Compound, Space group, Case, Functional, Result, experiment
Al1 O4 P1, "P-1, #2", no spin, r2SCAN+rVV10, formation enthalpy -2.86 eV/atom, Al1 O4 P1 (phase not stated): formation enthalpy = -1733 kJ/mol (298 K)
Li7Nb9O18, P-62m, -, DFT (r2SCAN), volume 10.4 A^3/atom, -